In1 O1 Y3 (P6_3/mmc, #194) by r²SCAN -> bulk modulus 73 GPa